Computed values

Within r2SCAN+rVV10, initially bare 4H-SiC(11-20), after adsorbing 3.7 I per nm² (1.07 nm² cell) (remark: from a provisional projection) is found to have a mean I-C ICOHP (added I bonded to 1 C) of -5.05 eV and a mean I-C bond order ICOBI (added I bonded to 1 C) of 0.91.